Calculated properties

compound & symmetry & system & method & E_strained − E_unstrained [meV per atom] & average in-plane normal stress (+ tensile, − compressive) [GPa] \\
\hline
tetragonal MnFeNi₆ & P4/mmm, no. 123 & ε_biax = +1.6% in the (001) plane & MACE-MPA-0 (machine-learned potential) & 4.845 & 4.106 \\